First-principles data

When GeLuMo (No. 62) is calculated with r2SCAN meta-GGA, the volumetric mass density is 10.21 g/cm³, the ΔE vs. competing phases is 24 meV per atom, the atomisation energy per atom is 5.19 eV/atom and the electronic density of states at the Fermi level N(EF) is 0.42 per eV per atom.